Calculated properties

r²SCAN run on fluorinated bixbyite Y₂O₃(111) with 3.1 bridging F per nm², recoil ejection of O from the surface, O atom 0.55 Å below the topmost atom, with 3 O-Y bonds to the surface, recoil along the outward surface normal, 1.94 nm² cell, 0 K finished: mean O-Y bond length between it and the substrate before the kick = 2.21 Å, Bader effective charge of the struck oxygen atom before momentum transfer = -1.45 e, average Bader charge on the bonded Y neighbours prior to recoil = 2.22 e